{"formula": "Li3VO4", "sg": "P2/c", "xc": "DFT-LDA", "remark": "doubtful: it includes the strain energy of another functional's geometry", "formation energy [eV per atom]": -2.69}
{"formula": "GaAl2PAs2", "sg": "Immm", "case": "(001)-oriented surface, film 17.0 angstroms in thickness", "xc": "r2SCAN meta-GGA", "mean nearest-neighbour (NN) spacing [angstrom]": 2.521, "distance between the top and bottom atomic planes of the slab [angstrom]": 15.27, "shortest interatomic distance [angstrom]": 2.366}
{"formula": "Sc2InAl3N6", "sg": "P-3m1", "case": "neutral N interstitial, simulation box of 48 atoms", "xc": "r2SCAN meta-GGA", "total magnetic moment per cell [Bohr magnetons]": 1, "largest single-site spin moment (m_max) [Bohr magnetons]": 0.184}
{"formula": "ZrNiGa", "sg": "P-62m", "xc": "r2SCAN meta-GGA", "length of lattice vector a [angstrom]": 6.848, "unit cell dimension c [angstrom]": 3.444}
{"formula": "tetragonal GeS2", "sg": "I-42d", "case": "neutral Xe interstitial defect, simulation box of 30 atoms", "xc": "GGA-PBEsol", "calculated widest DOS gap near the Fermi level E_F [eV]": 1.966, "calculated energy gap between occupied and unoccupied states [eV]": 1.966, "expt.": "undoped GeS2 (phase not stated): band gap = 3.4 eV"}
{"formula": "MgAgBi", "sg": "P4/nmm", "case": "(001)-oriented surface, film 20.6 angstroms in thickness", "xc": "DFT-LDA", "calculated band gap E_g [eV]": 0.00}
{"formula": "TaZn2", "sg": "P6_3/mmc", "xc": "GGA-PBEsol", "remark": "doubtful: the average over energy may be far from the value at the Fermi level itself, and can even change the other way", "DOS near E_F (about ±0.4 eV) [states/eV per atom]": 0.609}
{"formula": "Sc6NiGa5", "sg": "Cmmm", "case": "(010)-oriented surface, film 13.9 angstroms in thickness", "xc": "r2SCAN+rVV10", "remark": "doubtful: the result may have an error that comes from the set-up or the analysis", "WF [eV]": 3.91}
{"formula": "Ru3CoRh2Al6", "sg": "Cmmm", "xc": "PET-OMat-S (machine-learned potential)", "shear modulus (VRH average) [GPa]": 103.5, "VRH-averaged elastic modulus E [GPa]": 262.6, "frequency of the highest optical mode at Γ in the computed cell [cm-1]": 362.3, "energy of mixing ΔE_mix (reference states: RuCoAl2 and RuRhAl2, both in space group P4/mmm) [meV per atom]": 7.210, "isotropic Poisson ratio (VRH)": 0.268, "isotropic aggregate V_P [km s⁻¹]": 6.547}
{"formula": "Sn2SSe2Te", "sg": "Imm2", "case": "(110) surface, 16.3 Å film", "xc": "r2SCAN meta-GGA", "DOS near E_F (about ±0.2 eV) [states/eV per atom]": 0.213}
{"formula": "Sc3RuAg2", "sg": "P4/mmm", "case": "neutral vacant Ru site, 24-atom cell, chemical potentials of the pure elements", "xc": "GGA-PBEsol", "defect formation enthalpy ΔH_f [eV]": 2.01}
{"formula": "Ti3NbAl6Pt6", "sg": "Pmm2", "xc": "r2SCAN meta-GGA", "DOS near E_F (about ±0.4 eV) [states/eV per atom]": 0.590, "shear modulus (VRH average) [GPa]": 77.00, "VRH-averaged elastic modulus E [GPa]": 201.0, "energy of mixing ΔE_mix (reference states: Nb2Al3Pt3 and Ti2Al3Pt3, both in space group Pmmn) [meV per atom]": -13.36, "isotropic Poisson ratio (VRH)": 0.305, "isotropic aggregate V_P [km s⁻¹]": 5.088}
{"formula": "Ti3Cr2Si3", "sg": "P6_3/mcm", "xc": "mBEEF", "remark": "doubtful: the average over energy may be far from the value at the Fermi level itself, and can even change the other way", "DOS near E_F (about ±0.4 eV) [states/eV per atom]": 0.686}
{"formula": "Pd2Au2Cu", "sg": "C2/m", "case": "(110) surface, 7.1 Å film", "xc": "GGA-PBEsol", "DOS near E_F (about ±0.2 eV) [states/eV per atom]": 0.603}
{"formula": "Hf3TiS8", "sg": "R-3m", "case": "Hf-site La, 1-in-12 replacement", "xc": "r2SCAN+D3(BJ)", "energy of substitution [eV]": 1.31}
{"formula": "BaRh2In", "sg": "R-3m", "case": "(10-10) surface, 6.7 Å film", "xc": "r2SCAN+SOC", "DOS near E_F (about ±0.2 eV) [states/eV per atom]": 0.790}